{"formula": "Ag5SbPON", "sg": "P-1", "xc": "r²SCAN+rVV10", "ΔE_f [eV/atom]": -0.4}
{"formula": "Na2AgCr2O8", "sg": "C2/m", "xc": "r²SCAN+U", "ΔE_f [eV/atom]": -1.6}
{"formula": "Fe5Be6Zn2", "sg": "R-3m", "xc": "DFT (PBEsol)", "ΔE_f [eV/atom]": -0.1}
{"formula": "Ni2ZrS4", "sg": "Cmmm", "xc": "r²SCAN+rVV10", "ΔE_f [eV/atom]": -0.9}